Calculated properties

With HSE06+D3, we obtain for orthorhombic SBr (Aea2) (at 6 GPa) a longest distance from Br to its first shell of neighbours of 2.231 Å and a change in volume of -32.84 %.

Calculations on triclinic NaSr2InI2Br4 (P1) (at 1 GPa) with r2SCAN yield a longest distance from Br to its first shell of neighbours of 3.342 Å and a change in volume of -5.122 %.

Calculations on triclinic IBr3 (P-1) with HSE06+D3 yield a longest distance from Br to its first shell of neighbours of 3.817 Å.

With HSE06+D3, we obtain for triclinic IBrCl2 (P-1) a longest distance from Br to its first shell of neighbours of 2.497 Å.

With r2SCAN+D3(BJ), we obtain for monoclinic SrOBr (C2/m) (at 3 GPa) a longest distance from Br to its first shell of neighbours of 3.098 Å and a change in volume of -14.60 %.

Calculations on I2Br (C2) (+2% uniaxial strain along [010]) with r2SCAN+D3(BJ) yield a longest distance from Br to its first shell of neighbours of 2.763 Å.

Calculations on orthorhombic Cs2PbBrI3 (Immm) with r2SCAN yield a longest distance from Br to its first shell of neighbours of 2.967 Å.

Calculations on orthorhombic RbLiBr2 (Immm) (+0.75% [100] uniaxial strain) with r2SCAN yield a longest distance from Br to its first shell of neighbours of 2.580 Å and a mean transverse strain of -0.198 %.

With HSE06+D3, we obtain for monoclinic TeBr3 (Cm) (at 2 GPa) a longest distance from Br to its first shell of neighbours of 2.824 Å and a change in volume of -15.82 %.

Calculations on monoclinic WOBr3 (C2/m) (-2% [100] uniaxial strain) with r2SCAN+rVV10 yield a longest distance from Br to its first shell of neighbours of 2.638 Å.

With r2SCAN+D3(BJ), we obtain for monoclinic GaCl2Br (C2/m) a longest distance from Br to its first shell of neighbours of 2.265 Å.

Calculations on triclinic Na2LiInBr2Cl4 (P1) (+0.8% [100] uniaxial strain) with r2SCAN yield a longest distance from Br to its first shell of neighbours of 3.064 Å and a mean transverse strain of -0.225 %.

With r2SCAN, we obtain for monoclinic Rb2HOBr (P21/m) (+1% [001] uniaxial strain) a longest distance from Br to its first shell of neighbours of 3.921 Å and a mean transverse strain of -0.312 %.

Calculations on triclinic SbBr3 (P-1) (at 2 GPa) with rVV10 yield a longest distance from Br to its first shell of neighbours of 2.848 Å and a change in volume of -9.427 %.

With r2SCAN, we obtain for orthorhombic Ba2Br5 (Ibam) a longest distance from Br to its first shell of neighbours of 3.933 Å.